First-principles data

rev-vdW-DF2 predicts that the band of the antisymmetric C-H stretch of CH3 bonded to C (6 modes per cell) at the reacting site after the step O-H* + Hf(NEtMe)4 → O-Hf(NEtMe)3* + HNEtMe on amorphous SiO2 with 4.1 OH per nm² (1.5 nm² cell) (remark: such values missed their lab check in r2SCAN+rVV10; one small patch, and a learned potential made the glass; the product may have lower forms) has a harmonic vibrational frequency (intensity-weighted average) of 3006 cm-1. r²SCAN+rVV10 gives a gain peak (mostly the Si-H stretch of SiH bonded to Ge and two Si) in the infrared difference spectrum (after less before, reacting groups only, field normal to the surface, 20 cm-1 line width) of the step H* + H* → H2(g) (at two bonded surface atoms (Ge-H and Ge-H)) on (110)-oriented Si with H surface termination (1.3 nm² surface cell) (remark: the product may have lower forms) a harmonic frequency of 2128 cm-1. r²SCAN gives the lanthanum-hydrogen pair (La_{Al}–H_{i}) in alpha-Al2O3 (charge -1, C1 symmetry, local vibrational mode: the highest of 3) a harmonic vibrational frequency of 1970 cm-1, a harmonic frequency calculated in the 80-atom host supercell with one k-point of 2032 cm-1 and a harmonic frequency with the defect's H replaced by D of 1414 cm-1. r²SCAN gives the carbon-hydrogen pair (C_{O}–H_{i}) in ordered Hf0.5Zr0.5O2 [Pc] (polar orthorhombic phase, Hf and Zr in alternate (001) planes, charge +3, at a 3-fold site of O, C1 symmetry, local vibrational mode: the 2nd highest of 5, a bend or wag of H across its bond to C) (remark: the structure may be metastable in r2SCAN) a harmonic vibrational frequency of 1377 cm-1, a harmonic frequency with the defect's H replaced by D of 1009 cm-1 and a harmonic wavenumber ν̃ with the defect's carbon-12 atom replaced by carbon-13 of 1376 cm-1. rev-vdW-DF2 gives the band of the N-H stretch of hydrogen-bonded NH2 bonded to two Si (the lower in wavenumber of 2 such; one mode per cell) at the reacting site before the step N-MoCl4* + NH3 → N-MoCl3(NH2)* + HCl (earlier: MoCl5 binds at N-H and loses Cl as HCl; one surface proton had also moved) on β-Si3N4(0001) with 6.0 NH2 and 6.0 NH per nm² (1.5 nm² cell) (remark: such values missed their lab check in r2SCAN+rVV10) a harmonic frequency of 2759 cm-1. PBEsol predicts that the band of the O-H stretch of OH bonded to two Hf (the 2nd highest in wavenumber of 3 such; 2 modes per cell) on amorphous HfO2 with 6.7 OH per nm² (1.2 nm² cell) (remark: such values missed their lab check in r2SCAN+rVV10; one small patch, and a learned potential made the glass) has a harmonic vibrational frequency (intensity-weighted average) of 3698 cm-1. PBEsol gives the band of the rock of NH2 bonded to Al (the higher in wavenumber of 2 such; one mode per cell) at the reacting site after the step N-H* + Hf(NMe2)4 → N-Hf(NMe2)3* + HNMe2 on (NH2 + H)/AlN(10-10) at full coverage (one NH2 atop each surface Al, one H atop each surface N) (0.9 nm² surface cell) (remark: the product may have lower forms; less sure, as it couples to atoms that were held) a harmonic frequency of 768 cm-1. r²SCAN predicts that the vacancy-hydrogen pair (Vac_{O}–H_{i}) in bixbyite In2O3 [Ia-3] (charge +1, C1 symmetry, local vibrational mode: the 2nd highest of 3) (remark: the H fills the vacancy) has a harmonic vibrational frequency of 788 cm-1.